According to DFT-r2SCAN, Ag1 Al1 Ba2 (space group P21/m, No. 11) has a formation energy of -0.22 eV per atom.

At the DFT-r2SCAN level, HfRuGa (space group P-62m) shows a formation energy of -0.70 eV per atom.

According to DFT-r2SCAN, Al1 In1 Mo1 O6 (space group P42nm, No. 102) has a formation energy of -2.29 eV per atom.

According to DFT-r2SCAN, Co8 Ga1 (space group I4/mmm, No. 139) has a formation energy of -0.02 eV per atom.

At the DFT-r2SCAN level, Ga1 Sc2 Zr1 (space group Pmma, No. 51) shows a formation energy of -0.32 eV per atom.

At the r²SCAN+rVV10 level, C10H13ClN2O4S (space group C2/m, No. 12) shows a formation energy of -0.34 eV per atom.

At the r²SCAN+rVV10 level, KC6OF5·2H2O (space group C2/c, No. 15) shows a formation energy of -1.06 eV per atom.

According to r²SCAN+U, Br5 Li1 Pu1 (space group C2/c, No. 15) has a formation energy of -1.58 eV per atom.

According to r²SCAN+rVV10, Cs2 I2 K2 S1 (space group I4/mmm, No. 139) has a formation energy of -1.49 eV per atom.

At the DFT-r2SCAN level, Al1 Cu2 Yb2 (space group Immm, No. 71) shows a formation energy of -0.35 eV per atom.

At the DFT-r2SCAN level, Al1 Ga1 Y4 Zn2 (space group R-3m, No. 166) shows a formation energy of -0.49 eV per atom.

According to DFT-r2SCAN, MgRh2Pt (space group Imma) has a formation energy of -0.40 eV per atom.

At the DFT-r2SCAN level, Ge3 Hf3 Ni1 (space group C2/m, No. 12) shows a formation energy of -0.72 eV per atom.

At the DFT-r2SCAN level, Ca3 Ni8 Sn1 (space group R3m, No. 160) shows a formation energy of -0.14 eV per atom.

At the r²SCAN+rVV10 level, At1 Fr3 O1 (space group P63/mmc, No. 194) shows a formation energy of -1.37 eV per atom.

At the DFT-r2SCAN level, Co10 La1 Sc1 (space group Pmmm, No. 47) shows a formation energy of -0.03 eV per atom.

According to r²SCAN+U, Ba2CrO3F (space group P4/nmm) has a formation energy of -3.05 eV per atom.

At the DFT-r2SCAN level, Bi1 Co1 Hf3 (space group P21/m, No. 11) shows a formation energy of -0.23 eV per atom.

At the DFT-r2SCAN level, Co1 K1 Rh1 Se3 (space group P21/m, No. 11) shows a formation energy of -0.70 eV per atom.

At the DFT-r2SCAN level, Ca1 Ge1 Sr1 Zn1 (space group F-43m, No. 216) shows a formation energy of -0.47 eV per atom.

At the r²SCAN+rVV10 level, C8H8Cl2N2 (space group P21/c, No. 14) shows a formation energy of -0.18 eV per atom.

According to r²SCAN+U, Fe11 Ga13 O32 (space group P-1, No. 2) has a formation energy of -1.91 eV per atom.

According to DFT-r2SCAN, Y4Ag3Zn (space group P4/mmm) has a formation energy of -0.34 eV per atom.

At the r²SCAN+rVV10 level, Bi1 Br6 Rb1 Tl1 (space group P312, No. 149) shows a formation energy of -0.99 eV per atom.